Computed values

GGA-PBEsol run on TiV (space group Pmmn), at the lattice parameters of TiTa finished: near-Fermi-level density of states (DOS, window half-width ≈ 0.2 eV) = 1.607 states/eV per atom
GGA-PBEsol run on BaBC7 (space group Amm2) finished: near-Fermi-level density of states (DOS, window half-width ≈ 0.2 eV) = 0.217 states/eV per atom
AM05 run on WC-type HfS finished: near-Fermi-level density of states (DOS, window half-width ≈ 0.2 eV) = 0.071 states/eV per atom
DFT-LDA run on VMoS2Se2 (space group P3m1), (0001) biaxial strain, ε = +1.5% finished: near-Fermi-level density of states (DOS, window half-width ≈ 0.2 eV) = 0.386 states/eV per atom, spin polarization near E_F = -36.65 %, max. atomic spin moment m_s = 0.645 Bohr magnetons
GGA-PBE run on B2 CoFe (space group Pm-3m), (001) biaxial strain, ε_∥ = +2%, ε_⊥ = 0 finished: near-Fermi-level density of states (DOS, window half-width ≈ 0.2 eV) = 0.701 states/eV per atom, mean carrier speed at the Fermi energy = 3.913 10⁵ m/s, spin polarization near E_F = -54.55 %, max. atomic spin moment m_s = 2.818 Bohr magnetons, energy difference ΔE with respect to the unstrained lattice = 11.48 meV per atom, average of the two in-plane principal stresses (tension taken as positive) = 7.952 GPa [observed: unstrained CoFe (CuZn type, Pm-3m): ordered moment 3 μB (for Fe, ordered state)]
GGA-PBEsol run on Ag3In (space group P-3m1), -1.2% biaxial strain in the (0001) plane finished: near-Fermi-level density of states (DOS, window half-width ≈ 0.2 eV) = 0.251 states/eV per atom, energy difference ΔE with respect to the unstrained lattice = 2.971 meV per atom, average of the two in-plane principal stresses (tension taken as positive) = -2.116 GPa
DFT-LDA run on LaYCu2Sb4 (space group P4mm), -1.2% uniaxial strain parallel to [100] finished: near-Fermi-level density of states (DOS, window half-width ≈ 0.2 eV) = 0.295 states/eV per atom, energy difference ΔE with respect to the unstrained lattice = 0.801 meV per atom, uniaxial stress (+ tensile, − compressive) = -1.143 GPa
GGA-PBE run on PtNiAl3 (space group P3m1), (0001) biaxial strain, ε_∥ = +3%, ε_⊥ = 0 finished: near-Fermi-level density of states (DOS, window half-width ≈ 0.2 eV) = 0.229 states/eV per atom, energy difference ΔE with respect to the unstrained lattice = 25.46 meV per atom, average of the two in-plane principal stresses (tension taken as positive) = 8.444 GPa
GGA-PBEsol run on A15 V3Ga (space group Pm-3n) finished: near-Fermi-level density of states (DOS, window half-width ≈ 0.2 eV) = 1.846 states/eV per atom, spin polarization near E_F = -0.55 %, max. atomic spin moment m_s = 0.050 Bohr magnetons
DFT-LDA run on alpha-Fe, (001) biaxial strain, ε = +2% finished: near-Fermi-level density of states (DOS, window half-width ≈ 0.2 eV) = 1.056 states/eV per atom, mean carrier speed at the Fermi energy = 4.089 10⁵ m/s, spin polarization near E_F = 32.25 %, max. atomic spin moment m_s = 1.951 Bohr magnetons, energy difference ΔE with respect to the unstrained lattice = 8.494 meV per atom, average of the two in-plane principal stresses (tension taken as positive) = 6.647 GPa [observed: unstrained Fe (bcc, Im-3m): ordered moment 2.2 μB (for Fe, 0 K, neutron diffraction)]
DFT-LDA run on TaMoS2Se2 (space group P-6m2) finished: near-Fermi-level density of states (DOS, window half-width ≈ 0.2 eV) = 0.465 states/eV per atom
SCAN run on AuInSe2 (space group P3m1) finished: near-Fermi-level density of states (DOS, window half-width ≈ 0.2 eV) = 0.173 states/eV per atom, mean carrier speed at the Fermi energy = 3.060 10⁵ m/s
PW91 run on Cd2SeTe (space group R-3m), +1.5% shear strain between [1-100] and [0001] finished: near-Fermi-level density of states (DOS, window half-width ≈ 0.2 eV) = 0.304 states/eV per atom, mean carrier speed at the Fermi energy = 4.300 10⁵ m/s
optB88-vdW run on TaZrN2 (space group P3m1), at a pressure of 6 GPa finished: near-Fermi-level density of states (DOS, window half-width ≈ 0.2 eV) = 0.726 states/eV per atom, mean carrier speed at the Fermi energy = 2.887 10⁵ m/s
RPBE run on PtAl4 (space group Ccce) finished: near-Fermi-level density of states (DOS, window half-width ≈ 0.2 eV) = 0.382 states/eV per atom
GGA-PBEsol run on IrNiSi2 (space group Pmm2), (001) biaxial strain, ε_∥ = +2%, ε_⊥ = 0 finished: near-Fermi-level density of states (DOS, window half-width ≈ 0.2 eV) = 0.297 states/eV per atom, mean carrier speed at the Fermi energy = 5.310 10⁵ m/s, energy difference ΔE with respect to the unstrained lattice = 13.73 meV per atom, average of the two in-plane principal stresses (tension taken as positive) = 8.615 GPa
GGA-PBE run on fcc Cu finished: near-Fermi-level density of states (DOS, window half-width ≈ 0.2 eV) = 0.306 states/eV per atom, mean carrier speed at the Fermi energy = 10.79 10⁵ m/s, second-order elastic constant C11 = 179.1 GPa, second-order elastic constant C12 = 124.2 GPa [observed: C11 169 GPa (cubic, single crystal, 298 K, adiabatic), C12 119.9 GPa (fcc, single crystal, 298 K, adiabatic)]
GGA-PBE run on RhPt (space group R-3m), (10-10) biaxial strain, ε = -3% finished: near-Fermi-level density of states (DOS, window half-width ≈ 0.2 eV) = 1.649 states/eV per atom, mean carrier speed at the Fermi energy = 4.256 10⁵ m/s, energy difference ΔE with respect to the unstrained lattice = 35.31 meV per atom, average of the two in-plane principal stresses (tension taken as positive) = -13.36 GPa
SCAN run on IrAgGa6 (space group P-6m2), at a pressure of 6 GPa finished: near-Fermi-level density of states (DOS, window half-width ≈ 0.2 eV) = 0.341 states/eV per atom
RPBE run on NaTl-type LiCd (space group Fd-3m) finished: near-Fermi-level density of states (DOS, window half-width ≈ 0.2 eV) = 0.333 states/eV per atom, mean carrier speed at the Fermi energy = 10.40 10⁵ m/s
GGA-PBEsol run on CaHgI3 (space group R3c) finished: near-Fermi-level density of states (DOS, window half-width ≈ 0.2 eV) = 0.473 states/eV per atom
TPSS run on CaSi (space group P63/mmc) finished: near-Fermi-level density of states (DOS, window half-width ≈ 0.2 eV) = 0.346 states/eV per atom, mean carrier speed at the Fermi energy = 9.453 10⁵ m/s
GGA-PBE run on TaRu2Ag (space group Fm-3m) finished: near-Fermi-level density of states (DOS, window half-width ≈ 0.2 eV) = 1.375 states/eV per atom, mean carrier speed at the Fermi energy = 2.847 10⁵ m/s
GGA-PBEsol run on Ag4S3 (space group R-3m), on the lattice of Ag4Se3 finished: near-Fermi-level density of states (DOS, window half-width ≈ 0.2 eV) = 0.738 states/eV per atom
r²SCAN run on LiCaAgAl (space group F-43m), at a pressure of 2.5 GPa finished: near-Fermi-level density of states (DOS, window half-width ≈ 0.2 eV) = 0.503 states/eV per atom, mean carrier speed at the Fermi energy = 5.081 10⁵ m/s
GGA-PBEsol run on TiSi (space group Cmmm), (001) biaxial strain, ε = +1.5% finished: near-Fermi-level density of states (DOS, window half-width ≈ 0.2 eV) = 0.562 states/eV per atom, energy difference ΔE with respect to the unstrained lattice = 4.381 meV per atom, average of the two in-plane principal stresses (tension taken as positive) = 3.184 GPa
PBE+D3(BJ) run on ordered Cu2Sb0.5As0.5 (space group P4mm) finished: near-Fermi-level density of states (DOS, window half-width ≈ 0.2 eV) = 0.339 states/eV per atom
GGA-PBE run on ZrTaPtZn (space group P4mm) finished: near-Fermi-level density of states (DOS, window half-width ≈ 0.2 eV) = 0.954 states/eV per atom, mean carrier speed at the Fermi energy = 3.695 10⁵ m/s
LAK run on TaNb2 (space group Fmmm), (001) biaxial strain, ε_∥ = -2.4%, ε_⊥ = 0 finished: near-Fermi-level density of states (DOS, window half-width ≈ 0.2 eV) = 1.250 states/eV per atom, mean carrier speed at the Fermi energy = 5.162 10⁵ m/s
GGA-PBEsol run on C15 TaV2 (space group Fd-3m), -4.5% biaxial strain in the (001) plane finished: near-Fermi-level density of states (DOS, window half-width ≈ 0.2 eV) = 1.040 states/eV per atom, energy difference ΔE with respect to the unstrained lattice = 53.79 meV per atom, average of the two in-plane principal stresses (tension taken as positive) = -14.99 GPa
DFT-LDA run on TiSi3C3Sn (space group P3m1) finished: near-Fermi-level density of states (DOS, window half-width ≈ 0.2 eV) = 0.441 states/eV per atom, max. atomic spin moment m_s = 0.000 Bohr magnetons
PBE+D3(BJ) run on NbPtSe4 (space group P2/m), at a pressure of 6 GPa finished: near-Fermi-level density of states (DOS, window half-width ≈ 0.2 eV) = 0.664 states/eV per atom